Simulation summary

aluminum and tantalum co-doped HfO₂, antipolar orthorhombic phase (Pbca), at 6.25% and 6.25% of cation sites, respectively, +2% biaxial strain relative to the polar phase's (001) plane, lowest-energy orientation for this phase, one Hf₂₈Al₂Ta₂O₆₄ SQS cell by HSE06 on r²SCAN+rVV10 geometries (remark: not checked against measurements) → excess energy over the monoclinic thin film 110.8 meV per formula unit
antipolar o-ZrO₂ (Pbca) with 12.5% La cation substitution compensated by 3.12% vacancies on the O sublattice, -2% biaxial strain relative to the polar phase's (001) plane, lowest-energy orientation for this phase, one Zr₂₈La₄O₆₂ SQS cell by DFT (r2SCAN) (remark: not checked against measurements) → excess energy over the monoclinic thin film -29.8 meV per formula unit
polar orthorhombic (Pca21) ZrO₂ with Al on 12.5% of the cation sites and compensating vacancies on 3.12% of the O sites, +2% biaxial strain relative to the polar phase's (001) plane, lowest-energy orientation for this phase, one Zr₂₈Al₄O₆₂ SQS cell by DFT (LDA) (remark: not checked against measurements; the best-oriented polar phase is strongly distorted) → excess energy over the monoclinic thin film 32.7 meV per formula unit
tetragonal P42/nmc Hf₀.₅Zr₀.₅O₂ with La substituting 12.5% of the cation sites and charge-compensating vacancies on 3.12% of the O sites, -2% biaxial strain relative to the polar phase's (001) plane, lowest-energy orientation for this phase, one Hf₁₄Zr₁₄La₄O₆₂ SQS cell by r²SCAN+rVV10 (remark: this method missed its lab check; the tetragonal cell is distorted, and is tetragonal only on average) → excess energy over the monoclinic thin film -48.0 meV per formula unit
tetragonal (P42/nmc) HfO2 with La on 12.5% of the cation sites and compensating vacancies on 3.12% of the O sites, clamped to the polar phase's (111) plane at +2% biaxial strain, in its own lowest orientation, one quasi-random Hf28La4O62 cell by r²SCAN+rVV10 (remark: this method missed its lab check; the tetragonal cell is distorted, and is tetragonal only on average) → excess energy over the monoclinic thin film -51.3 meV per formula unit
antipolar o-Hf₀.₅Zr₀.₅O₂ (Pbca) with 12.5% Ga cation substitution compensated by 3.12% vacancies on the O sublattice, -2% biaxial strain relative to the polar phase's (111) plane, lowest-energy orientation for this phase, one Hf₁₄Zr₁₄Ga₄O₆₂ SQS cell by HSE06 on r²SCAN+rVV10 geometries (remark: not checked against measurements; the monoclinic phase is strongly distorted) → excess energy over the monoclinic thin film 52.6 meV per formula unit
polar orthorhombic (Pca21) Hf₀.₅Zr₀.₅O₂ with Al on 12.5% of the cation sites and compensating vacancies on 3.12% of the O sites, -2% biaxial strain relative to the polar phase's (001) plane, lowest-energy orientation for this phase, one Hf₁₄Zr₁₄Al₄O₆₂ SQS cell by r²SCAN+rVV10 (remark: not checked against measurements) → excess energy over the monoclinic thin film 62.5 meV per formula unit
antipolar orthorhombic (Pbca) ZrO2 with Gd on 12.5% of the cation sites and compensating vacancies on 3.12% of the O sites, clamped to the polar phase's (001) plane at -2% biaxial strain, in its own lowest orientation, one quasi-random Zr28Gd4O62 cell by DFT (LDA) (remark: not checked against measurements) → excess energy over the monoclinic thin film -33.8 meV per formula unit